Calculated properties

1. ScAgSe2 in No. 156: GW (G0W0@r2SCAN) theoretical bandgap 2.40 eV
2. Sc6AlSn in P4/mmm: r2SCAN+SOC theoretical bandgap 0.00 eV